Simulation summary

1. zinc blende SZn, Ag atom occupying a Zn lattice site (Ag_{Zn}), 25% Ag: LDA computed widest band gap in the vicinity of the Fermi level 1.620 eV, computed ε(lowest unoccupied) − ε(highest occupied) 0.000 eV [measured: SZn (sphalerite, F-43m): band gap 3.8 eV (p-type)]
2. Fe₂KS₃ (110) surface [Cmcm, no. 63], 6.7 Å film: LDA (remark: doubtful) work function Φ 3.87 eV
3. K₃Sb (0001) surface [P6₃/mmc, no. 194], 21.4 Å film: PBEsol γ_surf 0.20 J/m2
4. CuAu-ordered GaInSb₂ [P-4m2, no. 115], Cd atom occupying a Ga lattice site (Cd_{Ga}), 1 in 8: SevenNet-0 (machine-learned potential) ΔE_sub 0.04 eV
5. Al₄S₂SeTe, 2D form: MACE-MPA-0+D3(BJ) (machine-learned potential) E_form -0.63 eV atom⁻¹
6. CGeSi₂ (100) surface [Pmn2₁, no. 31], 10.1 Å film: LDA conduction band minimum below the vacuum level 4.78 eV
7. ferruccite (BF₄Na) [Cmcm, no. 63], (001)-oriented surface, 6.9 Å film: PBEsol E_vac − E_VBM 9.23 eV
8. Al₂AsP (11-20) surface [R3m, no. 160], 17.9 Å film: PBE E_vac − E_VBM 5.44 eV
9. AsMnPd [P31m, no. 157], neutral Pd on the As site (Pd_{As}) (next to 6 Mn and 3 Pd), 27-atom cell, from the pure elements: SCAN (remark: doubtful: it includes the strain energy of another functional's geometry) formation energy E_f 1.23 eV
10. Ge₃N₈Si₃ [Pm, no. 6]: PBE+D3(BJ) computed widest band gap in the vicinity of the Fermi level 3.309 eV, computed ε(lowest unoccupied) − ε(highest occupied) 3.309 eV
11. MnSnGe [P4/nmm], (100) surface, 6.5 Å film: WC (remark: not the ground state; doubtful: it includes the strain energy of another functional's geometry) γ_surf 0.89 J/m2
12. FePtNi [P1]: r2SCAN total magnetic moment per atom 1.42 μ_B/atom
13. As₂GaIn₅P₄ [P1, no. 1], neutral As monovacancy (V_{As}) (next to 4 In), 24-atom cell: B3LYP (remark: doubtful: the step to a band edge, which was taken from another method's bands, may not hold here) computed ε(lowest unoccupied) − ε(highest occupied) 0.000 eV
14. GaN (10-10) surface, 5.6 Å film: LDA computed direct gap Eg,dir 2.059 eV [measured: bulk GaN (wurtzite, P63mc): band gap 3.4 eV (at Γ)]
15. PtSiSr (001) surface [P2₁3, no. 198], 6.5 Å film: PBE work function Φ 3.44 eV
16. GaIn₂NSb₂ [I-4m2, no. 119]: PBE+D3 computed band gap 0.00 eV